hcp Ca | PBEsol (remark: not checked against measurements) | λ_ep: 0.0779 | transport e-ph coupling strength in the a direction, λ_tr,a: 0.0641 | transport EPC constant λ_tr (c axis): 0.0950 | logarithmically averaged phonon energy ħω_log: 12.1 meV